perovskite gadolinium manganite was studied in Meep, on r²SCAN with the gap of HSE06, where its extinction ratio of the wire-grid polariser at a wavelength of 193 nm equals 32.9 dB and its wire-grid polarizer transmittance at 193 nm equals 26 %.